First-principles data

1. GeSi7C2 [Imm2], at 1.5 GPa: PBEsol density of states within about 0.2 eV of the Fermi level 0.107 states/eV per atom
2. LiYbAg₂Sb₂ [P-3m1, No. 164], (0001)-plane biaxial strain: +3%: v2-sregTM density of states within about 0.2 eV of the Fermi level 0.126 states/eV per atom
3. BaAu5 [P6/mmm]: r²SCAN+rVV10 (remark: doubtful) density of states within about 0.2 eV of the Fermi level 0.399 states/eV per atom
4. Pt₆AgAu [P4/mmm, No. 123], (001)-plane biaxial strain: -1.5%: PBEsol density of states within about 0.2 eV of the Fermi level 0.944 states/eV per atom, mean in-plane stress, positive in tension -3.751 GPa